Mg2Ni2Ge (Immm, orthorhombic)
functional: DFT-r2SCAN
formation energy: -0.30 eV/atom